| Crystal | Symmetry | Theory | Result |
|---|---|---|---|
| MgZn₂Al | Cmcm, #63 | r2SCAN meta-GGA | mean Mg Bader volume 6.8 Å^3; mean Zn Bader volume 22.2 Å^3; mean Al Bader volume 17.1 Å^3 |
| SnTe (tin monotelluride) | P6₃/mmc, #194 | r2SCAN+rVV10 | mean Sn Bader volume 26.0 Å^3; mean Te Bader volume 38.4 Å^3 |